Calculated properties

According to HISS, interstitial Cl near the interface of HfO2/SiO2 on Si(001) (model 2) (1.7 Å into the amorphous SiO2 from interface 4, the lower (001) face of Si against SiO2, bonded to 1 Si at charge +1, bonded to 1 Hf + 1 Si at charge -1) (remark: one site in one model; its rebonding leaves an atom further out short of a bond; not converged with the cell's size; its depth differs with its charge; the same calculation in HSE06 missed its lab check) has an effective correlation energy U (negative for negative-U behavior), charge state 0 of 0.63 eV.
According to TASK, interstitial oxygen near the interface between HfO2 and Ge(001) (5.9 Å into the amorphous HfO2 from interface 1, the upper (001) face of Ge against HfO2, bonded to 3 Hf + 1 O at charge 0, bonded to 3 Hf at charge -2) (remark: one site in one model; includes a wider rearrangement of the stack; the defect moves or rebonds away from this site; its depth differs with its charge; the same calculation in HSE06 missed its lab check) has an effective correlation energy U (negative for negative-U behavior), charge state -1 of -1.47 eV.
According to TASK, an O vacancy near the interface of monoclinic ZrO2(001) on amorphous SiO2 (3.5 Å into the amorphous SiO2 from interface 2, at a site bonded to 2 Si) (remark: one site in one model; a nearby site is lower; a lower state of another sort isn't counted; includes a wider rearrangement of the stack; the same calculation in HSE06 missed its lab check) has an effective correlation energy U (negative for negative-U behavior), charge state +1 of -1.80 eV.
At the DFT (r2SCAN) level, a near-interface V_C at SiO2/4H-SiC(11-20) (2.3 Å past interface 1 into 4H-SiC, position bonded to 4 silicon atoms) (remark: one site in one model; the carrier is trapped on other atoms nearby; involves a charge that breaks a bond of the interface's own; the same calculation in HSE06 missed its lab check) shows an effective correlation energy U (negative for negative-U behavior), charge state +1 of 1.31 eV, an effective correlation energy U (negative for negative-U behavior), charge state 0 of 0.97 eV and an effective correlation energy U (negative for negative-U behavior), charge state -1 of 0.80 eV.
According to TASK, interstitial O atom in the vicinity of the a-HfO2/a-SiO2 interface (amorphous HfO2 layer, 3.4 Å away from interface 2, bonded to 2 oxygen when the charge is +2 and to 4 hafnium when it is -2) (remark: one site in one model; its depth differs with its charge; the same calculation in HSE06 missed its lab check) has an effective correlation energy U (negative for negative-U behavior), charge state 0 of 2.43 eV.
According to DFT (r2SCAN), interstitial C atom in the vicinity of the a-Al2O3/a-InGaZn4O7 interface (a-Al2O3, distance to interface 2 = 2.0 Å, q = +2: bonds to 1 Al + 2 O, q = 0: bonds to 2 Al + 1 O) (remark: one site in one model; includes a wider rearrangement of the stack; not converged with the cell's size; the same calculation in HSE06 missed its lab check) has an effective correlation energy U (negative for negative-U behavior), charge state +1 of -1.30 eV.
At the DFT (r2SCAN) level, interstitial Ag atom in the vicinity of the a-Al2O3/a-InGa3Zn2O8 interface (on the amorphous InGa3Zn2O8 side of interface 2 at 1.5 Å, 4 O neighbours in the +3 state and 3 O + 1 Zn in the +1 state) (remark: one site in one model; includes a wider rearrangement of the stack; the defect moves or rebonds away from this site; not converged with the cell's size) shows an effective correlation energy U (negative for negative-U behavior), charge state +2 of -0.02 eV.
According to DFT (r2SCAN), an N vacancy near the interface of Si3N4 on GaN(1-100) (6.3 Å into the GaN from interface 2, at a site bonded to 4 Ga) (remark: one site in one model; the same calculation in HSE06 missed its lab check) has an effective correlation energy U (negative for negative-U behavior), charge state 0 of 0.18 eV.
At the DFT (r2SCAN) level, interstitial O atom in the vicinity of the a-Al2O3/a-SiO2 interface (at a depth of 2.7 Å in amorphous Al2O3 from interface 1, bonded to 1 Al + 1 Si for q = 0 and to 3 Al for q = -2) (remark: one site in one model; includes a wider rearrangement of the stack; the defect moves or rebonds away from this site; not converged with the cell's size; its depth differs with its charge; the same calculation in HSE06 missed its lab check) shows an effective correlation energy U (negative for negative-U behavior), charge state -1 of -1.21 eV.
At the HISS level, the O interstitial at SiO2/polar Al0.25Ga0.75N interfaces (0.5 Å into the amorphous SiO2 from interface 2, the N face, (000-1), of Al0.25Ga0.75N against SiO2, bonded to 1 Ga + 1 Si at charge +2, bonded to 1 Ga + 1 Si at charge -2) (remark: one site in one model; includes a wider rearrangement of the stack; the defect moves or rebonds away from this site; an unsure charge correction; its depth differs with its charge; the same calculation in HSE06 missed its lab check) shows an effective correlation energy U (negative for negative-U behavior), charge state -1 of -2.50 eV.
According to TASK, an As vacancy near the heterointerface of In0.5Al0.5As grown pseudomorphically on In0.5Ga0.5As(001) (8.1 Å deep in In0.5Al0.5As from interface 2, site coordinated by 2 Al and 2 In) (remark: one site in one model; the same calculation in HSE06 missed its lab check) has an effective correlation energy U (negative for negative-U behavior), charge state 0 of -0.25 eV.
At the HISS level, a Ge vacancy near the interface of GeO2 on Ge(001) (2.1 Å into the Ge from interface 1, at a site bonded to 4 Ge) (remark: one site in one model; the defect moves or rebonds away from this site; includes a wider rearrangement of the stack; not converged with the cell's size; the same calculation in HSE06 missed its lab check) shows an effective correlation energy U (negative for negative-U behavior), charge state -1 of 0.34 eV and an effective correlation energy U (negative for negative-U behavior), charge state -2 of 1.23 eV.
At the r2SCAN+rVV10 level, an S vacancy near the interface of amorphous HfO2 on one-layer MoS2 (1.5 Å from interface 1 on the monolayer MoS2 side, 3-fold Mo-coordinated site) (remark: one site in one model; a nearby site is lower; a lower state of another sort isn't counted; a broken-symmetry spin state; the same calculation in HSE06 missed its lab check) shows an effective correlation energy U (negative for negative-U behavior), charge state -1 of 0.52 eV and an effective correlation energy U (negative for negative-U behavior), charge state -2 of 0.68 eV.
According to DFT (r2SCAN), interstitial H near the HfO2/In-terminated InP(001) interface (4.5 Å into the InP from interface 2, the lower cation-terminated (001) face of InP against HfO2, bonded to 1 H at charge +1, bonded to 1 In at charge -1) (remark: one site in one model; the defect moves or rebonds away from this site; its depth differs with its charge; the same calculation in HSE06 missed its lab check) has an effective correlation energy U (negative for negative-U behavior), charge state 0 of -2.22 eV.
According to hybrid DFT (HSE06), an N vacancy near the interface of SiO2 on GaN(1-100) (3.3 Å into the GaN from interface 1, at a site bonded to 4 Ga) (remark: one site in one model; this method missed its lab check) has an effective correlation energy U (negative for negative-U behavior), charge state +2 of -0.08 eV, an effective correlation energy U (negative for negative-U behavior), charge state +1 of 2.49 eV and an effective correlation energy U (negative for negative-U behavior), charge state 0 of 0.03 eV.
According to HISS, nitrogen vacancy near the HfO2/GaN(0001) interface (GaN side of interface 1, the Ga-face (0001) of GaN facing HfO2, 4.1 Å in, 4 Ga neighbours) (remark: one site in one model; the same calculation in HSE06 missed its lab check) has an effective correlation energy U (negative for negative-U behavior), charge state +2 of -0.11 eV, an effective correlation energy U (negative for negative-U behavior), charge state +1 of 2.65 eV and an effective correlation energy U (negative for negative-U behavior), charge state 0 of -0.03 eV.
At the HISS level, the arsenic vacancy near the interface between Al2O3 and In-terminated InAs(001) (8.2 Å into the InAs from interface 2, the lower cation-terminated (001) face of InAs against Al2O3, at a site bonded to 4 In) (remark: one site in one model; the same calculation in HSE06 missed its lab check) shows an effective correlation energy U (negative for negative-U behavior), charge state +2 of -0.51 eV, an effective correlation energy U (negative for negative-U behavior), charge state +1 of 1.03 eV and an effective correlation energy U (negative for negative-U behavior), charge state 0 of -0.19 eV.
According to TASK, V_Ga near the interface of pseudomorphic Al0.25Ga0.75N on GaN(0001) (3.5 Å into Al0.25Ga0.75N from interface 2, the N-polarity (000-1) surface of GaN adjoining Al0.25Ga0.75N, 4 N first neighbours) (remark: one site in one model; the defect moves or rebonds away from this site; includes a wider rearrangement of the stack; the same calculation in HSE06 missed its lab check) has an effective correlation energy U (negative for negative-U behavior), charge state +3 of 0.97 eV.
At the HISS level, interstitial hydrogen close to the interface of amorphous Al2O3 with the (001) face of In2O3 in the bixbyite structure (amorphous Al2O3 layer, 1.2 Å away from interface 1, bonded to 1 oxygen when the charge is +1 and to 2 indium when it is -1) (remark: one site in one model; its depth differs with its charge; the same calculation in HSE06 missed its lab check) shows an effective correlation energy U (negative for negative-U behavior), charge state 0 of -4.19 eV.
At the TASK level, interstitial O atom in the vicinity of the a-HfO2/a-InGaZnO4 interface (0.8 Å into amorphous HfO2 from interface 2, bonded to 1 Hf + 1 In + 1 O at charge 0 and to 3 Hf + 1 In at charge -2) (remark: one site in one model; not converged with the cell's size; the same calculation in HSE06 missed its lab check) shows an effective correlation energy U (negative for negative-U behavior), charge state -1 of -0.07 eV.
According to DFT (r2SCAN), an As vacancy near the heterointerface of Al0.25Ga0.75As grown pseudomorphically on GaAs(001) (depth 0.7 Å in GaAs from interface 1, 4 Ga nearest neighbours) (remark: one site in one model; the same calculation in HSE06 missed its lab check) has an effective correlation energy U (negative for negative-U behavior), charge state +2 of -0.24 eV, an effective correlation energy U (negative for negative-U behavior), charge state +1 of 0.89 eV and an effective correlation energy U (negative for negative-U behavior), charge state 0 of -0.08 eV.
According to HISS, a near-interface V_Ge at pseudomorphic Ge on the (001) face of Si (2.2 Å on the Ge side of interface 1, site bonded to 4 Ge atoms) (remark: one site in one model; the same calculation in HSE06 missed its lab check) has an effective correlation energy U (negative for negative-U behavior), charge state -1 of 0.34 eV.
According to HISS, an O vacancy near the interface of amorphous HfO2 on one-layer WSe2 (distance to interface 1 = 3.2 Å, in a-HfO2, Hf coordination number 3) (remark: one site in one model; a nearby site is lower; a lower state of another sort isn't counted; the defect moves or rebonds away from this site; a lower structure may be missing; the same calculation in HSE06 missed its lab check) has an effective correlation energy U (negative for negative-U behavior), charge state +1 of 0.41 eV.
At the HISS level, an O vacancy near the interface of Al2SiO5 on GaN(0001) (3.3 Å into the amorphous Al2SiO5 from interface 1, the Ga face, (0001), of GaN against Al2SiO5, at a site bonded to 2 Al + 1 Si) (remark: one site in one model; includes a wider rearrangement of the stack; not converged with the cell's size; a lower structure may be missing; the same calculation in HSE06 missed its lab check) shows an effective correlation energy U (negative for negative-U behavior), charge state +1 of -2.83 eV.